Simulation summary

## francium potassium fluoride (FrKF4) [C2/c]
DFT-r2SCAN results
spacing between the uppermost valence band and the next one of like spin: 0.00 eV

## cesium calcium manganese bromide (Cs2CaMnBr6) [P-3m1]
r²SCAN+U+rVV10 results
spacing between the uppermost valence band and the next one of like spin: 0.10 eV

## sodium strontium plutonium oxide (Na2Sr3PuO6) [C2/m]
DFT-r2SCAN results
spacing between the uppermost valence band and the next one of like spin: 0.12 eV

## Sn2MoO6 [P42/mnm]
r²SCAN+U results
spacing between the uppermost valence band and the next one of like spin: 0.00 eV

## tin vanadium chloride (Sn2VCl6) [P21/c]
r²SCAN+U+rVV10 results
spacing between the uppermost valence band and the next one of like spin: 0.04 eV

## praseodymium ruthenium oxide (PrRuO3) [Pnma]
DFT-r2SCAN results
spacing between the uppermost valence band and the next one of like spin: 0.00 eV

## mercury manganese gallium sulfide (HgMnGa4S8) [P-4]
DFT-r2SCAN results
spacing between the uppermost valence band and the next one of like spin: 0.10 eV

## Sr2Mn2OSe2F2 [I4/mmm]
DFT-r2SCAN results
spacing between the uppermost valence band and the next one of like spin: 0.58 eV

## thallium copper scandium bromide (TlCuScBr6) [C2]
r²SCAN+rVV10 results
spacing between the uppermost valence band and the next one of like spin: 0.08 eV

## calcium silver fluoride (CaAgF6) [C2/m]
DFT-r2SCAN results
spacing between the uppermost valence band and the next one of like spin: 0.82 eV

## calcium chromium nitride (Ca4CrN4) [P-1]
DFT-r2SCAN results
spacing between the uppermost valence band and the next one of like spin: 0.02 eV

## AcFePuO6 [P312]
r²SCAN+U results
spacing between the uppermost valence band and the next one of like spin: 0.68 eV